1. GeSiS in P2221: r²SCAN+rVV10 mass per unit volume 3.31 g/cm³, energy relative to competing phases 32 meV atom⁻¹, cohesive energy 4.33 eV atom⁻¹
2. AsSb in R-3m: r²SCAN+rVV10 mass per unit volume 6.25 g/cm³, energy relative to competing phases 13 meV atom⁻¹, cohesive energy 2.93 eV atom⁻¹, total DOS at the Fermi energy 0.07 per eV per atom; vs measured: AsSb (allemontite, R-3m): density 6 g/cm³
3. Bi₄Ca₄Sn in Fd-3m: DFT-r2SCAN mass per unit volume 5.84 g/cm³, energy relative to competing phases 174 meV atom⁻¹, cohesive energy 2.96 eV atom⁻¹, total DOS at the Fermi energy 0.75 per eV per atom
4. FNaO₅Ta₃ in Immm: DFT-r2SCAN mass per unit volume 9.33 g/cm³, energy relative to competing phases 66 meV atom⁻¹, cohesive energy 6.75 eV atom⁻¹, total DOS at the Fermi energy 0.21 per eV per atom
5. SrHf2CoP4 in Cmmm: DFT-r2SCAN mass per unit volume 7.14 g/cm³, energy relative to competing phases 262 meV atom⁻¹, cohesive energy 5.03 eV atom⁻¹, total DOS at the Fermi energy 0.40 per eV per atom
6. Bi₅ScSn₃ in P4/nmm: r²SCAN+rVV10 mass per unit volume 9.03 g/cm³, energy relative to competing phases 98 meV atom⁻¹, cohesive energy 3.13 eV atom⁻¹, total DOS at the Fermi energy 0.51 per eV per atom
7. Bi₂Hg₃P₄ in C2/m: r²SCAN+rVV10 mass per unit volume 8.41 g/cm³, energy relative to competing phases 127 meV atom⁻¹, cohesive energy 2.26 eV atom⁻¹, total DOS at the Fermi energy 0.22 per eV per atom
8. MnNi3 in P63/mmc: DFT-r2SCAN mass per unit volume 8.54 g/cm³, energy relative to competing phases 32 meV atom⁻¹, cohesive energy 4.45 eV atom⁻¹, total DOS at the Fermi energy 0.64 per eV per atom
9. AsCuO₃ in Pnna: DFT-r2SCAN mass per unit volume 3.50 g/cm³, energy relative to competing phases 178 meV atom⁻¹, cohesive energy 3.97 eV atom⁻¹
10. Ni2MoSe5 in P3m1: r²SCAN+rVV10 mass per unit volume 6.63 g/cm³, energy relative to competing phases 58 meV atom⁻¹, cohesive energy 4.12 eV atom⁻¹, total DOS at the Fermi energy 0.38 per eV per atom
11. F₆KNaTi in P2₁2₁2₁: DFT-r2SCAN mass per unit volume 2.72 g/cm³, energy relative to competing phases 17 meV atom⁻¹, cohesive energy 4.80 eV atom⁻¹
12. Ag2SeS4 in P1: DFT-r2SCAN mass per unit volume 3.81 g/cm³, cohesive energy 2.81 eV atom⁻¹
13. CoF₇In in P1: r²SCAN+U+rVV10 mass per unit volume 4.14 g/cm³, energy relative to competing phases 19 meV atom⁻¹
14. B₃Ga₂ in C2/m: DFT-r2SCAN mass per unit volume 4.52 g/cm³, energy relative to competing phases 81 meV atom⁻¹, cohesive energy 4.77 eV atom⁻¹, total DOS at the Fermi energy 0.15 per eV per atom
15. Cu₅InO₄ in P2₁/c: r²SCAN+rVV10 mass per unit volume 6.33 g/cm³, energy relative to competing phases 83 meV atom⁻¹, cohesive energy 4.27 eV atom⁻¹
16. Pd2AuGaO5 in P21/m: DFT-r2SCAN mass per unit volume 8.10 g/cm³, energy relative to competing phases 55 meV atom⁻¹, cohesive energy 4.03 eV atom⁻¹
17. AgAlO₃Zn in C2/m: DFT-r2SCAN mass per unit volume 5.96 g/cm³, energy relative to competing phases 66 meV atom⁻¹, cohesive energy 4.68 eV atom⁻¹
18. CsCl-type BeCo: DFT-r2SCAN mass per unit volume 6.62 g/cm³, energy relative to competing phases 4 meV atom⁻¹, cohesive energy 4.44 eV atom⁻¹, total DOS at the Fermi energy 0.85 per eV per atom; vs measured: density 6.307 g/cm³ (X-ray density)
19. Ag₄NiTe₄ in P-43m: r²SCAN+rVV10 mass per unit volume 7.09 g/cm³, energy relative to competing phases 153 meV atom⁻¹, cohesive energy 3.05 eV atom⁻¹, total DOS at the Fermi energy 0.59 per eV per atom
20. Bi₄Cr₂Sn in P4/mbm: r²SCAN+rVV10 mass per unit volume 9.78 g/cm³, energy relative to competing phases 137 meV atom⁻¹, cohesive energy 2.88 eV atom⁻¹, total DOS at the Fermi energy 0.51 per eV per atom
21. Ca2Os2O7 in C2: DFT-r2SCAN mass per unit volume 7.07 g/cm³, energy relative to competing phases -32 meV atom⁻¹, cohesive energy 5.68 eV atom⁻¹
22. Cd₅KTi in P3m1: DFT-r2SCAN mass per unit volume 6.33 g/cm³, energy relative to competing phases 66 meV atom⁻¹, cohesive energy 1.60 eV atom⁻¹, total DOS at the Fermi energy 0.46 per eV per atom
23. Sr5Be10Sc4O21 in Imm2: DFT-r2SCAN mass per unit volume 4.02 g/cm³, energy relative to competing phases 145 meV atom⁻¹, cohesive energy 6.13 eV atom⁻¹
24. LiLa2Rh4As3 in P-4m2: DFT-r2SCAN mass per unit volume 8.46 g/cm³, energy relative to competing phases -7 meV atom⁻¹, cohesive energy 5.00 eV atom⁻¹, total DOS at the Fermi energy 0.35 per eV per atom
25. Mn2CrSbS6 in C2/m: r²SCAN+rVV10 mass per unit volume 3.98 g/cm³, energy relative to competing phases 80 meV atom⁻¹, cohesive energy 3.93 eV atom⁻¹, total DOS at the Fermi energy 0.17 per eV per atom
26. As₄Mg₃Sb₂ in I4₁22: r²SCAN+rVV10 mass per unit volume 4.34 g/cm³, energy relative to competing phases 124 meV atom⁻¹, cohesive energy 2.91 eV atom⁻¹
27. PtSe₄Y₂ in P2₁/c: r²SCAN+rVV10 mass per unit volume 6.68 g/cm³, cohesive energy 5.16 eV atom⁻¹
28. GaHfO₆Sb in P-31c: r²SCAN+rVV10 mass per unit volume 7.70 g/cm³, energy relative to competing phases 41 meV atom⁻¹, cohesive energy 5.78 eV atom⁻¹
29. Hf2SiN4 in P-4m2: DFT-r2SCAN mass per unit volume 9.03 g/cm³, energy relative to competing phases 132 meV atom⁻¹, cohesive energy 6.77 eV atom⁻¹, total DOS at the Fermi energy 0.20 per eV per atom
30. B1 BeO: DFT-r2SCAN mass per unit volume 3.50 g/cm³, cohesive energy 5.79 eV atom⁻¹; vs measured: BeO (P63mc): density 3 g/cm³ (fiber); BeO (hexagonal, P63mc): cohesive energy 6.0403 eV per atom (0 K)
31. BaBi₄Cd₂Mg₃ in P-3m1: r²SCAN+rVV10 mass per unit volume 6.89 g/cm³, cohesive energy 2.48 eV atom⁻¹
32. Hf₂O₆Pd in Pca2₁: DFT-r2SCAN mass per unit volume 9.18 g/cm³, energy relative to competing phases 33 meV atom⁻¹, cohesive energy 6.41 eV atom⁻¹